## cubic bismuth lead tantalum oxide (BiPb2TaO6) [Fm-3m]
PET-OMat-S (machine-learned potential) results
mean atomic volume: 15.8 Å³ per atom